Calculated properties

Crystal	Space group	Case	Functional	Remark	Result
BiSbS₃	R3m	-	r2SCAN+D4	-	volume per atom 25.4 Å3/atom
InGaAlP3	Cm	-	PET-MAD-S 1.6 (machine-learned potential)	-	bulk modulus K 74 GPa
PrFe2Co3Si3	Cmcm	-	PBE	-	ΔE_f -0.48 eV/atom
TiSi₂O₆	C2	-1.5% isotropic strain within the (001) plane	rigid-ion Morse (force field)	-	elastic strain energy 1.382 meV per atom; avg. in-plane stress (+ = tension) -1.081 GPa
SrFe₂SnO₆	P4/mmm	under an applied pressure of 8 GPa	LDA	-	volume per atom 10.0 Å3/atom
Zr₇C₃N₄	C2/m	+1.6% isotropic strain within the (001) plane	MACE-MPA-0 (machine-learned potential)	-	volume per atom 12.8 Å3/atom
Ag	Im-3m	-	AM05	doubtful	density of electronic states g(E) within roughly 0.2 eV on either side of the Fermi level 0.271 states/eV per atom
CsCl-type RuSi	Pm-3m	+1.5% biaxial strain in the (110) plane	PET-MAD-S 1.6 (machine-learned potential)	-	elastic strain energy 7.041 meV per atom; avg. in-plane stress (+ = tension) 5.882 GPa